Calculated properties

crystal  system  method  remark  result
amorphous In-Ga-Zn oxide (In:Ga:Zn = 2:1:3)  Zn atom (bonded to 4 O; to 5 O without the defect; 2.44 Å from the defect) at an O vacancy (charge 0; the missing O was bonded to 1 Ga and 3 Zn; nearest metals Ga at 1.6 Å, Zn at 1.7 Å, Zn at 1.9 Å, Zn at 2.4 Å and Zn at 3.4 Å)  HSE06 on r2SCAN geometries  such values missed their lab check; a learned potential made the glass  quadrupole coupling C_Q of ⁶⁷Zn -20.1 MHz
indium zinc oxide (amorphous, 1 In per 3 Zn)  Zn atom (bonded to 4 O at 1.95 to 2.09 Å), defect-free, quenched sample 6  LAK on r2SCAN geometries  such values missed their lab check; a learned potential made the glass  quadrupole coupling C_Q of ⁶⁷Zn 49.3 MHz
gallium zinc oxide (amorphous, 1 Ga per 2 Zn)  Zn atom (bonded to 5 O; 3.61 Å from the defect) at an O vacancy holding one H (charge +1; as H on metal; the missing O was bonded to 1 Ga and 2 Zn; nearest metals Ga at 1.7 Å, Zn at 1.9 Å, Zn at 3.3 Å, Zn at 3.3 Å and Ga at 3.3 Å)  LAK on r2SCAN geometries  such values missed their lab check; a learned potential made the glass  quadrupole coupling C_Q of ⁶⁷Zn 10.8 MHz
non-crystalline InGaZnO₄ formed by cooling at 3 kelvin per picosecond  Zn atom (neighbours O at 1.91, 1.97 and 2.05 Å; H at 1.87 Å; nearest metal Zn at 3.12 Å; 1.87 Å from the defect) at an O vacancy holding one H (charge +1; as H on metal; the missing O was bonded to 2 In and 2 Zn; nearest metals Zn at 1.9 Å, In at 2.0 Å, Zn at 2.3 Å, In at 2.4 Å and Ga at 3.4 Å)  r2SCAN meta-GGA  such values missed their lab check; a learned potential made the glass  quadrupole coupling C_Q of ⁶⁷Zn -25.7 MHz; field-gradient asymmetry η 0.42
indium zinc oxide (amorphous, 1 In per 5 Zn)  Zn atom (bonded to 3 O and 1 H; to 3 O without the defect; 1.64 Å from the defect) at interstitial H (charge -1; as H on metal; nearest metals Zn at 1.6 Å, Zn at 1.6 Å, Zn at 2.6 Å, Zn at 2.7 Å and Zn at 2.9 Å)  r2SCAN meta-GGA  such values missed their lab check; a learned potential made the glass; the structure isn't a minimum in HSE06; usually not the lowest form at this charge; includes a lasting rearrangement of the glass; the sign means little, as η is near 1  quadrupole coupling C_Q of ⁶⁷Zn -11.5 MHz; field-gradient asymmetry η 0.93
amorphous Ga-Zn oxide (Ga:Zn = 2:1)  Zn atom (bonded to 4 O; 3.09 Å from the defect) at interstitial H (charge +1; as a hydroxyl; nearest metals Ga at 2.3 Å, Zn at 2.6 Å, Zn at 2.6 Å, Ga at 3.1 Å and Zn at 3.1 Å)  r2SCAN meta-GGA  such values missed their lab check; a learned potential made the glass  quadrupole coupling C_Q of ⁶⁷Zn -23.4 MHz; field-gradient asymmetry η 0.50
indium zinc oxide (amorphous, 1 In per 2 Zn)  Zn atom (bonded to 4 O; 3.41 Å from the defect) at an O vacancy (charge 0; the missing O was bonded to 1 In and 3 Zn; nearest metals Zn at 1.5 Å, Zn at 1.7 Å, Zn at 1.8 Å, In at 2.8 Å and In at 2.9 Å)  HSE06 on r2SCAN geometries  such values missed their lab check; a learned potential made the glass; the sign means little, as η is near 1  quadrupole coupling C_Q of ⁶⁷Zn -11.6 MHz
gallium zinc oxide (amorphous, 1 Ga per 5 Zn)  Zn atom (bonded to 4 O; 3.29 Å from the defect) at interstitial H (charge +1; as a hydroxyl; nearest metals Zn at 2.4 Å, Zn at 2.4 Å, Zn at 2.5 Å, Zn at 2.5 Å and Zn at 2.7 Å)  LAK on r2SCAN geometries  such values missed their lab check; a learned potential made the glass; the sign means little, as η is near 1  quadrupole coupling C_Q of ⁶⁷Zn -25.0 MHz